Calculated properties

Task: estimate the r2SCAN meta-GGA result for the O_S-Hᵢ associate in molybdenite (MoS₂) [P6₃/mmc, hexagonal].
Answer: E_bind for O_S⁰ + Hᵢ⁺¹ ⇌ (O_S-Hᵢ)⁺¹ (isolated defects minus complex) 0.94 eV and E_bind for O_S⁰ + Hᵢ⁰ ⇌ (O_S-Hᵢ)⁰ (isolated defects minus complex) 0.77 eV